DFT results

Formula; Space group; Case; Functional; Remark; Result
Sb3Ga3N5As; P3m1; at 3 GPa; r2SCAN+D4; -; density of states within about 0.4 eV of the Fermi level 0.214 states/eV per atom
InCuPtHf; F-43m; -; DFT-LDA; -; density of states within about 0.4 eV of the Fermi level 0.368 states/eV per atom
TiZn7; Fm-3m; -; vdW-DF2; -; density of states within about 0.4 eV of the Fermi level 0.575 states/eV per atom
Ga7P2N2Sb3; R3m; -; AM05; -; density of states within about 0.4 eV of the Fermi level 0.121 states/eV per atom
Co3Pd2; R-3m; spins alternating (11-20) planes; HSE; -; "density of states within about 0.4 eV of the Fermi level 0.349 states/eV per atom; largest spin moment on one atom 2.400 μB"
Ge4Si5C3; P3m1; +1.6% biaxial strain in the (0001) plane; r²SCAN; -; "density of states within about 0.4 eV of the Fermi level 0.088 states/eV per atom; energy relative to the unstrained cell 5.672 meV/atom; mean in-plane stress, positive in tension 3.534 GPa"
SnMoTi2; P42/mmc; -; TM; -; density of states within about 0.4 eV of the Fermi level 1.270 states/eV per atom
Fe4Co8In3Ga; Pm-3m; -; r2SCAN-L; -; "density of states within about 0.4 eV of the Fermi level 0.465 states/eV per atom; spin polarisation near the Fermi level -8.55 %; largest spin moment on one atom 2.899 μB"
Bi4S3; R-3m; lattice fixed to that of Sb4S3; DFT-LDA; -; density of states within about 0.4 eV of the Fermi level 0.200 states/eV per atom
Sn3SSe3Te2; P3m1; P3m1 configuration, 25% heteroatomic pairs; rev-vdW-DF2; -; density of states within about 0.4 eV of the Fermi level 0.363 states/eV per atom
Zn6Mn; Cmmm; -; r²SCAN; -; "density of states within about 0.4 eV of the Fermi level 0.365 states/eV per atom; spin polarisation near the Fermi level -36.93 %; largest spin moment on one atom 3.298 μB"
Ga10Cu2MoW3; P4/mmm; lattice fixed to that of W3MoCu2Al10; r²SCAN; -; density of states within about 0.4 eV of the Fermi level 0.180 states/eV per atom
C4H9Sb7; P21/m; -; DFT-LDA; doubtful: the cells may differ in a second way, such as a distortion that only some of them made, so their differences needn't come from the stated change; density of states within about 0.4 eV of the Fermi level 0.146 states/eV per atom
Ni4P2O9; Pnma; -; PBEsol+SOC; -; "density of states within about 0.4 eV of the Fermi level 0.474 states/eV per atom; largest spin moment on one atom 1.594 μB; largest orbital moment on one atom, in size 0.158 μB"
Al2Cu6CoRu3; Cm; [010] axis strained uniaxially by +1.5%; HSE; -; "density of states within about 0.4 eV of the Fermi level 0.340 states/eV per atom; spin polarisation near the Fermi level -13.17 %; largest spin moment on one atom 2.221 μB"
Fe2TlTe3; Cmcm; -; GGA-PBEsol; -; "density of states within about 0.4 eV of the Fermi level 0.779 states/eV per atom; spin polarisation near the Fermi level -8.49 %; largest spin moment on one atom 1.720 μB"
GaAu2Mn; Pmmm; -; HISS; -; "density of states within about 0.4 eV of the Fermi level 0.256 states/eV per atom; largest spin moment on one atom 4.481 μB"
CrIr; P4/mmm; -; DFT-LDA; -; "density of states within about 0.4 eV of the Fermi level 1.080 states/eV per atom; largest spin moment on one atom 0.000 μB"
CuLaSb2O7Cl; P4/mmm; at 6 GPa; r²SCAN; doubtful: the average over energy may be far from the value at the Fermi level itself, and can even change the other way; density of states within about 0.4 eV of the Fermi level 0.082 states/eV per atom
Ti2WTa3C6; P-3m1; -; GGA-PBEsol; -; "density of states within about 0.4 eV of the Fermi level 0.324 states/eV per atom; shear modulus (Hill average) 221.5 GPa; Young's modulus (Hill average) 540.5 GPa; elastic constant C11 606.7 GPa; elastic constant C12 160.0 GPa; elastic constant C13 200.6 GPa"
Ga3Ni2Mn; P4/mmm; -; r²SCAN; not the ground state; "density of states within about 0.4 eV of the Fermi level 0.447 states/eV per atom; shear modulus (Hill average) 48.61 GPa; Young's modulus (Hill average) 130.2 GPa; elastic constant C11 166.7 GPa; elastic constant C12 108.3 GPa; elastic constant C13 126.2 GPa"
In3AgAu2Y2Ca; Imm2; -; BEEF-vdW; -; density of states within about 0.4 eV of the Fermi level 0.466 states/eV per atom
Ni3Ti-type Pt3Ti; -; +1% (10-10) biaxial strain; mBEEF; -; density of states within about 0.4 eV of the Fermi level 0.504 states/eV per atom
Sc3TeS2; P-3m1; -0.75% (0001) biaxial strain; TM; -; density of states within about 0.4 eV of the Fermi level 0.573 states/eV per atom